First-principles data

Q: What does DFT (r2SCAN) give for Be3AsN (Pm-3m, no. 221)?
A: The D_calc is 4.12 g/cc, the energy above the lowest-energy combination of other phases is 457 meV/atom and the cohesive energy Ec is 4.05 eV per atom.

Q: What does DFT (r2SCAN) give for Cu2InAlSeS3 (P1)?
A: The D_calc is 4.50 g/cc, the energy above the lowest-energy combination of other phases is 26 meV/atom and the cohesive energy Ec is 3.90 eV per atom.

Q: What does DFT (r2SCAN) give for Ba2Zr7O16 (R-3, no. 148)?
A: The D_calc is 5.89 g/cc, the energy above the lowest-energy combination of other phases is 34 meV/atom and the cohesive energy Ec is 7.21 eV per atom.

Task: estimate the hybrid DFT (HSE06) result for PbCu2S3 (Cc, no. 9).
Answer: D_calc 5.63 g/cc and energy above the lowest-energy combination of other phases 86 meV/atom

Q: What does DFT (r2SCAN) give for Zr3Ti6SbO20 (P2, no. 3)?
A: The D_calc is 5.16 g/cc and the cohesive energy Ec is 6.73 eV per atom.

Task: estimate the DFT (r2SCAN) result for Re2BC (P-3m1, no. 164).
Answer: D_calc 16.10 g/cc, energy above the lowest-energy combination of other phases 37 meV/atom, cohesive energy Ec 7.41 eV per atom and total density of states (TDOS) at EF 0.25 per eV per atom

Q: What does DFT (r2SCAN) give for ZnNb4S8 (P63mc, no. 186)?
A: The D_calc is 4.38 g/cc, the energy above the lowest-energy combination of other phases is 35 meV/atom, the cohesive energy Ec is 5.11 eV per atom and the total density of states (TDOS) at EF is 0.46 per eV per atom.

Q: What does DFT (r2SCAN) give for SrScGe (I4/mmm, no. 139)?
A: The D_calc is 4.15 g/cc, the energy above the lowest-energy combination of other phases is 50 meV/atom, the cohesive energy Ec is 3.93 eV per atom and the total density of states (TDOS) at EF is 0.27 per eV per atom.

Task: estimate the r2SCAN+rVV10 result for CaPbZnWO6 (Pc, no. 7).
Answer: D_calc 8.11 g/cc and cohesive energy Ec 5.53 eV per atom

Q: What does DFT (r2SCAN) give for CsNiRhGe2 (I-4m2, no. 119)?
A: The D_calc is 6.14 g/cc, the energy above the lowest-energy combination of other phases is 42 meV/atom, the cohesive energy Ec is 4.04 eV per atom and the total density of states (TDOS) at EF is 0.20 per eV per atom.

Task: estimate the DFT (r2SCAN) result for NaMgN (P4/nmm, no. 129).
Answer: D_calc 2.51 g/cc and cohesive energy Ec 2.97 eV per atom

Q: What does r2SCAN+rVV10 give for AgBi2O2(PO4) (P21)?
A: The D_calc is 7.66 g/cc, the energy above the lowest-energy combination of other phases is 9 meV/atom and the cohesive energy Ec is 4.54 eV per atom.

Q: What does DFT (r2SCAN) give for Ti4Pt2B9 (P3m1, no. 156)?
A: The D_calc is 7.94 g/cc, the energy above the lowest-energy combination of other phases is 120 meV/atom, the cohesive energy Ec is 6.55 eV per atom and the total density of states (TDOS) at EF is 0.17 per eV per atom.

Q: What does DFT (r2SCAN) give for TiAl2Ge (I-4m2, no. 119)?
A: The D_calc is 4.73 g/cc, the energy above the lowest-energy combination of other phases is 42 meV/atom, the cohesive energy Ec is 4.30 eV per atom and the total density of states (TDOS) at EF is 0.24 per eV per atom.

Q: What does DFT (r2SCAN) give for Na2Cu2MgZnTe4 (Pm, no. 6)?
A: The D_calc is 5.04 g/cc, the energy above the lowest-energy combination of other phases is 39 meV/atom and the cohesive energy Ec is 2.88 eV per atom.

Task: estimate the DFT (r2SCAN) result for Ni8Si16H (Imm2, no. 44) (without spin polarization).
Answer: D_calc 4.79 g/cc, cohesive energy Ec 4.83 eV per atom and total density of states (TDOS) at EF 0.305 per eV per atom

Q: What does DFT (r2SCAN) give for Zr7SiAs6 (R-3, no. 148)?
A: The D_calc is 6.52 g/cc, the energy above the lowest-energy combination of other phases is 61 meV/atom, the cohesive energy Ec is 5.62 eV per atom and the total density of states (TDOS) at EF is 0.37 per eV per atom.

Task: estimate the r2SCAN+rVV10 result for scandium sesquitelluride (P63/mcm, no. 193).
Answer: D_calc 5.27 g/cc, cohesive energy Ec 4.59 eV per atom and total density of states (TDOS) at EF 0.027 per eV per atom
Experimentally, Sc2Te3 (hexagonal) has a density of 5.29 g/cm³ (298 K). Experimentally, Sc2Te3 (phase not stated) has a cohesive energy of 4.38 eV per atom (heats of formation).

Task: estimate the rev-vdW-DF2 result for Zr3Te2 (I4/mmm, no. 139).
Answer: D_calc 6.99 g/cc, energy above the lowest-energy combination of other phases 53 meV/atom and total density of states (TDOS) at EF 0.56 per eV per atom

Q: What does DFT (r2SCAN) give for Mn3GaN (Pm-3m)?
A: The D_calc is 6.52 g/cc, the energy above the lowest-energy combination of other phases is -13 meV/atom, the cohesive energy Ec is 3.87 eV per atom and the total density of states (TDOS) at EF is 0.53 per eV per atom.

Q: What does DFT (r2SCAN) give for Mn6AlSi (P4/mmm, no. 123)?
A: The D_calc is 6.30 g/cc, the energy above the lowest-energy combination of other phases is 1 meV/atom, the cohesive energy Ec is 3.69 eV per atom and the total density of states (TDOS) at EF is 0.55 per eV per atom.

Q: What does DFT (r2SCAN) give for ortho-II YBCO6.5?
A: The D_calc is 6.28 g/cc, the energy above the lowest-energy combination of other phases is 4 meV/atom, the cohesive energy Ec is 5.16 eV per atom and the total density of states (TDOS) at EF is 0.26 per eV per atom.

Task: estimate the DFT (r2SCAN) result for CoGe (Pnma).
Answer: D_calc 8.36 g/cc and cohesive energy Ec 4.39 eV per atom
In the lab, CoGe (Ni3Sn4 type, C2/m) shows a density of 8.24 g/cm³ (pycnometric).

Q: What does DFT (r2SCAN) give for beryllium carbonate (R-3c, no. 167)?
A: The D_calc is 3.21 g/cc, the energy above the lowest-energy combination of other phases is 272 meV/atom and the cohesive energy Ec is 5.78 eV per atom.